We ran DFT-LDA on the point defect $\mathrm{Sr_{La}}$ (site 1 of 2) in cubic lanthanum sesquioxide in Ia$\bar{3}$ (1-in-16 replacement) (remark: doubtful: it includes the strain energy of another functional's geometry) and found that its substitution energy is 3.7 eV.

We ran PET-MAD-S 1.6 (machine-learned potential) on the point defect $\mathrm{Pb_{Sb}}$ in AgCuSb in P4/nmm (1-in-8 replacement) and found that its substitution energy is 0.2 eV.

When the point defect $\mathrm{In_{Al}}$ in 2H delafossite copper aluminum dioxide (1-in-18 replacement) is calculated with DFT (PBEsol), the substitution energy is 4.9 eV.

We ran HSE06+D3(BJ) on the point defect $\mathrm{B_{Sn}}$ in alpha-tin(II) oxide in P4/nmm (1-in-16 replacement) and found that its substitution energy is 0.1 eV.

When the point defect $\mathrm{Pb_{Al}}$ in a sheet of aluminium trichloride (1-in-8 replacement) is calculated with PET-OMat-S+D3(BJ) (machine-learned potential), the substitution energy is 3.3 eV.

We ran DFT (PBEsol) on Si substituting for P (site 2 of 2) in RbP2H3O6 in P-1 (1 in 4) and found that its substitution energy is 0.9 eV.

When the point defect $\mathrm{Fe_{Co}}$ in LaRh$_2$CoB in P2/m (1-in-6 replacement) is calculated with PET-OMat-S (machine-learned potential), the substitution energy is 0.5 eV.

We ran DFT-LDA on the point defect $\mathrm{Ta_{Sr}}$ in tetragonal strontium hafnium oxide (1-in-8 replacement) (remark: doubtful: it includes the strain energy of another functional's geometry) and found that its substitution energy is 7.6 eV.

We ran DFT-LDA on the point defect $\mathrm{In_{Ga}}$ in 2H-gallium monoarsenide (1-in-18 replacement) (remark: doubtful: it includes the strain energy of another functional's geometry) and found that its substitution energy is 0.4 eV.

When the point defect $\mathrm{Br_{Cl}}$ in Na$_3$CrCl$_6$ in P$\bar{3}$1c (1-in-24 replacement) is calculated with DFT-LDA (remark: doubtful: it includes the strain energy of another functional's geometry), the substitution energy is 0.4 eV.

When the point defect $\mathrm{Fe_{Cr}}$ in CrPd$_9$Ag$_2$ in P4/mmm (1-in-4 replacement) is calculated with DFT (PBEsol) (remark: not the ground state), the substitution energy is -0.1 eV.

We ran PET-OMAD-S (machine-learned potential) on the point defect $\mathrm{Ta_{Zr}}$ (next to 12 Zn and 4 Zr) in ScZr$_3$Zn$_8$ in P3m1 (1-in-9 replacement) and found that its substitution energy is 0.8 eV.